Calculated properties

## β-iron monoboride(0 0 1) slab [Pnma, no. 62], 4.0 Å thick film
r2SCAN meta-GGA results
electronic density of states near the Fermi level (within about 0.2 eV): 0.319 states/eV per atom
spin polarization around the Fermi energy: -25.70 %
largest on-site spin moment: 2.602 μB

## Ru3Co4 [C2/m], (100) surface, 4.1 Å film
DFT (PBE) results
electronic density of states near the Fermi level (within about 0.2 eV): 2.206 states/eV per atom

## AlAgAu(11-20) slab [R3m, no. 160], 4.4 Å thick film
DFT (PBE) results
electronic density of states near the Fermi level (within about 0.2 eV): 0.524 states/eV per atom

## FeRu [P4/mmm]
RPBE results
remark: doubtful
electronic density of states near the Fermi level (within about 0.2 eV): 1.357 states/eV per atom
Fermi velocity averaged over the Fermi surface: 4.418 10⁵ m/s

## fluorite-type cobalt disilicide(1 1 0) slab, 7.5 Å thick film
DFT (PBE) results
electronic density of states near the Fermi level (within about 0.2 eV): 0.644 states/eV per atom

## NbTa<sub>2</sub>N<sub>3</sub>(0 1 0) slab [Imm2, no. 44], 9.0 Å thick film
r2SCAN meta-GGA results
electronic density of states near the Fermi level (within about 0.2 eV): 0.432 states/eV per atom

## Sn<sub>2</sub>Cu<sub>2</sub>La(1 0 0) slab [P4/nmm, no. 129], 6.7 Å thick film
PBE+D3(BJ) results
remark: doubtful
electronic density of states near the Fermi level (within about 0.2 eV): 0.507 states/eV per atom

## Mn (elemental manganese) [Fm-3m, no. 225], (3 1 1) facet, 13.6 Å thick film
DFT (PBEsol) results
remark: doubtful
electronic density of states near the Fermi level (within about 0.2 eV): 1.448 states/eV per atom

## Ti2CN [R-3m]
vdW-DF2 results
electronic density of states near the Fermi level (within about 0.2 eV): 0.352 states/eV per atom
Fermi velocity averaged over the Fermi surface: 5.656 10⁵ m/s

## RhRuO<sub>4</sub>(0 0 1) slab [P2<sub>1</sub>/c, no. 14], 7.7 Å thick film
r²SCAN+rVV10 results
electronic density of states near the Fermi level (within about 0.2 eV): 0.491 states/eV per atom

## WVGe<sub>2</sub>Si<sub>2</sub>(0 1 0) slab [Cmmm, no. 65], 16.1 Å thick film
DFT (PBE) results
electronic density of states near the Fermi level (within about 0.2 eV): 0.494 states/eV per atom

## CuIrBeLi(1 1 0) slab [F-43m, no. 216], 7.8 Å thick film
r2SCAN meta-GGA results
electronic density of states near the Fermi level (within about 0.2 eV): 0.270 states/eV per atom

## CoN (cobalt mononitride) [F-43m, no. 216], (1 1 0) facet, 7.5 Å thick film
DFT (PBE) results
electronic density of states near the Fermi level (within about 0.2 eV): 0.767 states/eV per atom

## C1b PtMnSb(1 1 0) slab, 8.8 Å thick film
BLYP results
electronic density of states near the Fermi level (within about 0.2 eV): 0.339 states/eV per atom
spin polarization around the Fermi energy: 52.88 %
largest on-site spin moment: 4.056 μB

## ZnMn(1 1 0) slab [Pm-3m, no. 221], 4.2 Å thick film
DFT (PBEsol) results
electronic density of states near the Fermi level (within about 0.2 eV): 1.390 states/eV per atom
spin polarization around the Fermi energy: -68.28 %
largest on-site spin moment: 3.235 μB

## PtCrTe<sub>4</sub>(10-10) slab [P-3m1, no. 164], 13.7 Å thick film
DFT (PBE) results
electronic density of states near the Fermi level (within about 0.2 eV): 0.484 states/eV per atom
spin polarization around the Fermi energy: 17.81 %
largest on-site spin moment: 3.188 μB

## B2 AgSc(1 1 0) slab, 12.0 Å thick film
DFT (PBE) results
electronic density of states near the Fermi level (within about 0.2 eV): 0.952 states/eV per atom

## Ni<sub>4</sub>PtFe<sub>5</sub> [Pmmm, no. 47]
r2SCAN meta-GGA results
electronic density of states near the Fermi level (within about 0.2 eV): 0.622 states/eV per atom
spin polarization around the Fermi energy: -54.04 %
largest on-site spin moment: 3.082 μB

## rock-salt zirconium(III) nitride(0 0 1) slab, 9.2 Å thick film
DFT (PBEsol) results
electronic density of states near the Fermi level (within about 0.2 eV): 0.435 states/eV per atom

## Ni<sub>2</sub>GeNb [Pmmn, no. 59]
DFT (PBE) results
electronic density of states near the Fermi level (within about 0.2 eV): 0.931 states/eV per atom

## C54-titanium disilicide(0 0 1) slab, 10.7 Å thick film
DFT (PBEsol) results
electronic density of states near the Fermi level (within about 0.2 eV): 0.582 states/eV per atom

## ThSb (thorium monoantimonide) [Fm-3m, no. 225]
r2SCAN meta-GGA results
electronic density of states near the Fermi level (within about 0.2 eV): 0.707 states/eV per atom
Fermi velocity averaged over the Fermi surface: 6.282 10⁵ m/s

## B11 AgTi(1 0 0) slab, 4.3 Å thick film
DFT (PBEsol) results
electronic density of states near the Fermi level (within about 0.2 eV): 1.394 states/eV per atom

## MnP-type platinum monosilicide
DFT (PBE) results
electronic density of states near the Fermi level (within about 0.2 eV): 0.244 states/eV per atom